DFT results

| compound | symmetry | system | method | remark | γ<sub>surf</sub> [J/m2] |
|---|---|---|---|---|---|
| SrCd<sub>2</sub>Sb<sub>2</sub> (11-20) surface | P-3m1 | d<sub>slab</sub> = 9.6 Å | PBE | - | 0.4 |
| ZrTa<sub>2</sub>C<sub>3</sub> (10-10) surface | P-3m1 | d<sub>slab</sub> = 5.5 Å | PBE | doubtful: it includes the strain energy of another functional's geometry | 3.7 |
| RuPt (11-20) surface | P-6m2 | d<sub>slab</sub> = 6.8 Å | PBEsol | - | 2.8 |
| Mg<sub>2</sub>AsI (11-20) surface | R3m | d<sub>slab</sub> = 6.6 Å | PBEsol | - | 0.4 |
| ReCoP | Pnma | (010) surface, 7.6 Å film | LDA | doubtful: it includes the strain energy of another functional's geometry | 2.9 |
| Hg4ZnSe5 | R3m | (11-20) surface, 8.5 Å film | LAK | doubtful: it includes the strain energy of another functional's geometry | 0.2 |
| FeNiB<sub>2</sub> (010) surface | Pmc2<sub>1</sub> | d<sub>slab</sub> = 3.9 Å | r2SCAN | doubtful: it includes the strain energy of another functional's geometry | 2.3 |
| Sc<sub>2</sub>O<sub>3</sub> (100) surface | C2/m | d<sub>slab</sub> = 22.5 Å | rigid-ion Morse (force field) | - | 1.7 |
| BaMoS<sub>4</sub> (001) surface | I4<sub>1</sub>/a | d<sub>slab</sub> = 4.1 Å | r2SCAN | - | 0.2 |
| Mg<sub>2</sub>SSe (11-20) surface | P3m1 | d<sub>slab</sub> = 6.2 Å | PBEsol | doubtful: it includes the strain energy of another functional's geometry | 0.6 |
| Heusler FeCo<sub>2</sub>In (110) surface | - | d<sub>slab</sub> = 6.2 Å | PBEsol | - | 1.9 |
| Ni<sub>3</sub>Fe (100) surface | I4/mmm | d<sub>slab</sub> = 3.5 Å | PBE | - | 2.2 |
| orthorhombic NiGe (010) surface | - | d<sub>slab</sub> = 3.4 Å | r2SCAN | doubtful: it includes the strain energy of another functional's geometry | 1.3 |
| LaIrGe3 | I4mm | (100) surface, 6.7 Å film | r2SCAN | - | 1.1 |
| δ-WN | P-6m2 | (11-20) surface, 7.1 Å film | PBEsol | - | 2.2 |
| HfO2 | Pbca | (001) surface, 10.1 Å film | PBEsol | - | 1.7 |
| W<sub>4</sub>Mo<sub>3</sub> (110) surface | I4/mmm | d<sub>slab</sub> = 11.1 Å | PBEsol | - | 3.4 |
| TiNbCN | P3m1 | (11-20) surface, 4.4 Å film | PET-OMAD-S (machine-learned potential) | - | 2.5 |
| ScAuSi (11-20) surface | P-6m2 | d<sub>slab</sub> = 4.2 Å | PET-OMAD-S (machine-learned potential) | - | 1.5 |
| GeSiO<sub>4</sub> (100) surface | P-42<sub>1</sub>m | d<sub>slab</sub> = 4.4 Å | rigid-ion Morse (force field) | - | 1.2 |
| GaAlNP (11-20) surface | P3m1 | d<sub>slab</sub> = 7.0 Å | SCAN | doubtful: it includes the strain energy of another functional's geometry | 0.5 |
| WMoSi4 | Cmme | (110) surface, 5.9 Å film | PBEsol | - | 2.7 |
| rutile VO<sub>2</sub> (100) surface | - | d<sub>slab</sub> = 9.1 Å | PBE | doubtful: it includes the strain energy of another functional's geometry | 0.6 |
| GeSnO<sub>4</sub> (010) surface | Cmmm | d<sub>slab</sub> = 6.6 Å | MACE-MPA-0 (machine-learned potential) | - | 0.9 |
| CoNiSi<sub>2</sub> (010) surface | Pmc2<sub>1</sub> | d<sub>slab</sub> = 11.5 Å | PBEsol | - | 3.3 |
| MnFe<sub>2</sub>Co<sub>2</sub> (001) surface | C2/m | d<sub>slab</sub> = 13.6 Å | PBE | - | 2.5 |
| PtNiGeSi (100) surface | Pmn2<sub>1</sub> | d<sub>slab</sub> = 3.5 Å | PBEsol | - | 1.4 |
| TiVCo2Si2 | P21/m | (010) surface, 5.5 Å film | PET-OMat-S (machine-learned potential) | - | 2.6 |
| monoclinic ordered In0.25Ga0.25Al0.5N | Cm | (010) slab, thickness t = 8.1 Å | PBE | - | 1.6 |
| K<sub>2</sub>Zn<sub>6</sub>O<sub>7</sub> (110) surface | P4<sub>2</sub>/mnm | d<sub>slab</sub> = 7.7 Å | TPSS | doubtful: it includes the strain energy of another functional's geometry | 0.9 |
| HfTa2Si6 | C222 | (001) surface, 13.3 Å film | PBE | doubtful: it includes the strain energy of another functional's geometry | 2.3 |
| InCu3O2 | R-3m | (0001) surface, 9.7 Å film | PBE+D3 | doubtful: it includes the strain energy of another functional's geometry | 0.4 |